Simulation summary

cubic Sc4RuAl3 intermetallic (No. 229), spin-orbit: if heavy by isotropic Eliashberg theory in r²SCAN => T_c (isotropic Migdal–Eliashberg) 10.9 K
TbCd3 (P63/mmc) by isotropic Eliashberg theory in PBEsol => T_c (isotropic Migdal–Eliashberg) 0.2 K
trigonal scandium titanium nitride Sc2TiN3 (No. 164), spin-orbit: if heavy by isotropic Eliashberg theory in r²SCAN => T_c (isotropic Migdal–Eliashberg) 0.4 K
rhombohedral titanium carbide Ti8C5 (No. 166) by isotropic Eliashberg theory in r²SCAN => T_c (isotropic Migdal–Eliashberg) 0.0 K
Li8Cd3 (R-3m) by isotropic Eliashberg theory in r²SCAN => T_c (isotropic Migdal–Eliashberg) 1.6 K
orthorhombic neodymium cobalt silicide NdCoSi2 (No. 63) by isotropic Eliashberg theory in r²SCAN => T_c (isotropic Migdal–Eliashberg) 2.4 K
Sc2GeS (R-3m) by isotropic Eliashberg theory in r²SCAN => T_c (isotropic Migdal–Eliashberg) 0.0 K
hexagonal YPd2Al3 intermetallic (No. 191) by isotropic Eliashberg theory in r²SCAN => T_c (isotropic Migdal–Eliashberg) 0.4 K
tetragonal calcium ruthenium silicide CaRu2Si2 (No. 139) by isotropic Eliashberg theory in r²SCAN => T_c (isotropic Migdal–Eliashberg) 0.0 K
Ag5AuCd4 (P-1) by isotropic Eliashberg theory in r²SCAN => T_c (isotropic Migdal–Eliashberg) 0.0 K
cubic scandium zirconium oxide ScZr3O (No. 221) by isotropic Eliashberg theory in r²SCAN => T_c (isotropic Migdal–Eliashberg) 7.0 K
Cu2ZrGa (P63/mmc) by isotropic Eliashberg theory in r²SCAN => T_c (isotropic Migdal–Eliashberg) 0.5 K